Simulation summary

crystal, space group, case, functional, V/N [A^3/atom]
CdHg2S2Se, R3m, -1.5% (0001) biaxial strain, PBEsol, 26.0
BaAg2Si, R3m, -, MACE-MPA-0 (machine-learned potential), 26.5